Computed values

1. KCuZrS3 (Cmcm): r2SCAN + spin-orbit coupling (remark: The undoped crystal's own electrons and holes change the coefficient by 10 μV/K or more up to 10¹⁹ per cm³ at 900 K, and the second set's often at heavier doping and lower temperature too. Those values hang on the gap, and on giving electrons and holes the same relaxation time. r2SCAN usually makes a gap too narrow. HSE06 gives these bands a gap of 1.49 eV) intrinsic Seebeck coefficient at 900 K 3 μV/K
2. Cu2ZnSiSe2S2 (C2): GW (G0W0@r2SCAN) calculated smallest direct gap 2.12 eV, calculated band gap in the presence of spin-orbit coupling 2.10 eV, calculated direct gap E<sub>g</sub>,dir with spin-orbit coupling included 2.10 eV
3. ScTaFe2 (P4/mmm): r²SCAN (remark: The state that began with all its spins parallel has lost its moments, and lies 21 meV per spin above this order in r2SCAN, which is far less than parallel spins do in the model. So its spins don't follow the model, and none of these values can be relied on) Néel temperature 327 K, magnetic transition temperature (MFA) 380 K, Curie–Weiss temperature -65 K, total magnon bandwidth W<sub>mag</sub> 264 meV, spin-wave velocity v<sub>sw</sub> (maximum) 73 km s⁻¹, slowest magnon speed 54 km s⁻¹
4. Cu2AuAsS4 (I-42m): r²SCAN magnitude of the Au quadrupole coupling constant 165 MHz, highest nuclear quadrupole resonance frequency of gold 82.4 MHz
5. BiAsSe<sub>3</sub> (P2<sub>1</sub>/m), holes: HSE06 + spin-orbit coupling thermoelectric power at 300 K and a carrier density of 1e+21 cm⁻³ 37 μV/K
6. Ba<sub>4</sub>SrSn<sub>5</sub>O<sub>15</sub> (P4/mmm), holes: HSE06 + spin-orbit coupling (PF/τ)_max (300 K) 14 ×10¹⁰ W/(m K² s), (PF/τ)_max (600 K) 33 ×10¹⁰ W/(m K² s), (PF/τ)_max (900 K) 49 ×10¹⁰ W/(m K² s)
7. melt-quenched amorphous ZnSnO<sub>3</sub>, Co interstitial (Co<sub>i</sub>): HSE06 (remark: this method failed its lab check; a learned potential made the glass; only 2 of 6 sites gave a value) site-to-site standard deviation of the ε(+2/0) transition level relative to the valence band maximum 0.05 eV
8. Cu<sub>2</sub>CdGeTeS<sub>3</sub> (Cm): GW (G0W0@r2SCAN) calculated smallest direct gap 1.16 eV, calculated band gap in the presence of spin-orbit coupling 1.14 eV, calculated direct gap E<sub>g</sub>,dir with spin-orbit coupling included 1.14 eV
9. Cu2ZnIrO6 (P1, No. 1): r2SCAN+U main component V<sub>zz</sub> of the EFG tensor at Ir -6.63 ×10²¹ V/m², Ir quadrupolar asymmetry parameter η<sub>Q</sub> 0.52
10. BaSi7P10 (P1), Gd on Ba's site, in the growth that favours it most: r2SCAN with HSE06 band edges (remark: further charges may be stable) defect formation energy E^f for a mid-gap Fermi level 0.97 eV
11. TaV2Al4 (I4/mmm): r²SCAN formation energy relative to the convex hull 42 meV atom⁻¹
12. Zn<sub>2</sub>Ga<sub>2</sub>O<sub>5</sub> (R3m): r2SCAN + spin-orbit coupling undoped a-axis Seebeck coefficient at 900 K -677 μV/K, intrinsic Seebeck coefficient along the c axis at 900 K -964 μV/K
13. AuGeAs (C2): r²SCAN main component V<sub>zz</sub> of the EFG tensor at Au 43.1 ×10²¹ V/m², Au quadrupolar asymmetry parameter η<sub>Q</sub> 0.13, magnitude of the Au quadrupole coupling constant 570 MHz, highest nuclear quadrupole resonance frequency of gold 286 MHz, Ge quadrupolar asymmetry parameter η<sub>Q</sub> 0.10
14. monolayer Bi2Se3 on Ni(100): r2SCAN+rVV10 with HSE06 band edges (remark: the sheet didn't stay whole; this method failed a lab check: a barrier's change between two contacts, against spectra) E<sub>c</sub> − E<sub>F</sub> at the interface -0.691 eV
15. Mg5Te4S (I-4m2): r2SCAN+rVV10 vibrational free energy F<sub>vib</sub> at T = 200 K 5 meV atom⁻¹
16. orthorhombic BiF<sub>3</sub> (010) deposited on cubic SiC<sub>2</sub>N<sub>4</sub> (100): r2SCAN+rVV10 with HSE06 band edges (remark: this method missed its lab check) band offset CBM(film) − CBM(substrate) -2.25 eV
17. tetragonal AgLaOS (001) covered by tetragonal Cu<sub>2</sub>CdSiTe<sub>4</sub> (001): r2SCAN+rVV10 work of interfacial separation 0.75 J/m^2, interface dipole barrier -0.71 eV
18. 14H-SiC (P3m1): r²SCAN (remark: signs depend on the cell's orientation) electronic term of the EO tensor element r<sub>33</sub> -0.99 pm/V, electronic term of the EO tensor element r<sub>13</sub> 0.55 pm/V, electronic term of the EO tensor element r<sub>51</sub> 0.53 pm/V
19. Sc<sub>3</sub>Mg<sub>3</sub>PdAu<sub>2</sub> (P-62m): r²SCAN main component V<sub>zz</sub> of the EFG tensor at Au 13.8 ×10²¹ V/m², Au quadrupolar asymmetry parameter η<sub>Q</sub> 0.00, magnitude of the Au quadrupole coupling constant 182 MHz, highest nuclear quadrupole resonance frequency of gold 91.1 MHz
20. SiO<sub>2</sub> (100) (I-42d) covered by orthorhombic HfGe<sub>2</sub> (001): r2SCAN+rVV10 interface dipole barrier -1.03 eV
21. Y3AlC3 (Pmma), electrons: HSE06 + spin-orbit coupling thermoelectric power at 300 K and a carrier density of 1e+20 cm⁻³ 0 μV/K, thermoelectric power at 300 K and a carrier density of 1e+21 cm⁻³ 0 μV/K
22. Cr<sub>2</sub>MnGaN (Pmm2): r2SCAN + spin-orbit coupling μ<sub>orb</sub> of Mn (spins ∥ c) 0.006 μB, local orbital moment on Mn for spin quantisation along the a axis 0.012 μB
23. Si0.1875Ge0.8125/Si0.90625Sn0.09375 on Si0.25Ge0.75(001): HSE06 + spin-orbit coupling (remark: the electron barrier from the first layer into the second missed its lab check) band offset VBM(first layer) − VBM(second layer) 0.402 eV, calculated energy gap of the second layer 0.804 eV
24. Fd-3m Mg2GeO4(110) on F-43m TiNiSn(110): r2SCAN+rVV10 interface dipole barrier -0.05 eV